Calculated properties

At the rev-vdW-DF2 level, the band of the O-H stretch of OH bonded to Si (mixed with the O-H stretch of weakly hydrogen-bonded OH bonded to Si; one mode per cell) at the reacting site after the step O-SiMe3* + AlMe3 → O-AlMe2* + SiMe4 (earlier: SiMe3(NMe2) binds at O-H and loses NMe2 as HNMe2) on hydroxylated α-cristobalite SiO2(101) (single silanols, 4.9 OH/nm²) (1.6 nm² cell) (remark: such values missed their lab check in r2SCAN+rVV10; the product may have lower forms) shows a harmonic vibrational frequency of 3654 cm-1. According to r2SCAN+rVV10, a gain peak (mostly the wag of NH2 bonded to Mo and N) in the infrared difference spectrum (after less before, reacting groups only, field normal to the surface, 20 cm-1 line width) of the step N2H4 → NHNH2* + H* (N2H4 dissociates at a bond to H) on Mo(110) covered by half a monolayer of O in 3-fold hollow sites with (2×1) periodicity (1.1 nm² cell) (remark: such values missed their lab check in r2SCAN+rVV10; the product may have lower forms) has a harmonic vibrational frequency of 1104 cm-1. According to PBEsol at r2SCAN's lattice, P on Te's site next to a vacancy of Te in zinc-blende CdTe in F-43m (charge +1, Cs symmetry, local vibrational mode: the 2nd highest of 4 found about its light atoms) has a harmonic vibrational frequency (64-site supercell, single k-point) of 300 cm-1. According to r2SCAN+rVV10, the band of the symmetric Al-C stretch of CH2 bonded to Al and C (mixed with the Hf-O stretch of OH bonded to Al and Hf; one mode per cell) at the reacting site after the step O-H* + AlEt3 → O-AlEt2* + C2H6 on hydroxylated monoclinic HfO2(-111) with terminal and bridging OH densities of 2.3 and 2.3 nm⁻² respectively (1.3 nm² cell) (remark: such values missed their lab check in r2SCAN+rVV10; the product may have lower forms) has a harmonic vibrational frequency of 541 cm-1.